DFT results

## unsupported thin film of zincblende GaN (F-43m) cut parallel to (110), 10 cation layers thick, 3 H₂O adsorbed per side per 57 Å², (2×2) surface unit cell, indices of the 4.5 × 4.5 × 4.5 Å bulk cell
PBEsol on r2SCAN+rVV10 geometries results
remark: not checked against measurements; sensitive to the arrangement of H
abs. face-to-face vacuum-level offset: 0.00 eV

## a free-standing (010) film of 6 cation layers cut from monoclinic (P21/c) Hf0.5Zr0.5O2, Hf and Zr in alternate planes, with 1 × (3 O replaced by 2 N) on each face per 27 Å² cell
r2SCAN on r2SCAN+rVV10 geometries results
remark: not checked against measurements
abs. face-to-face vacuum-level offset: 0.09 eV

## free-standing (101̄1) film of 6 cation layers cut from hexagonal (P-3m1) La₂O₃, 3 HF adsorbed per side per 55 Å², (2×1) surface unit cell, indices of the 3.9 × 3.9 × 6.1 Å bulk cell
r2SCAN+rVV10 results
remark: not checked against measurements; sensitive to the arrangement of H
abs. face-to-face vacuum-level offset: 0.01 eV
ionisation energy change ΔIE from the bare film (bulk band-edge reference, two-face average): 3.90 eV

## isolated slab with 8 metal-atom layers built from bulk P21/c HfO₂ in the (1̄01) orientation, surface loading of 3 NH₃ for every 35 Å² of each face
PBEsol on r2SCAN+rVV10 geometries results
remark: not checked against measurements; some molecules are loosely bound and turn easily; sensitive to the arrangement of H
abs. face-to-face vacuum-level offset: 0.01 eV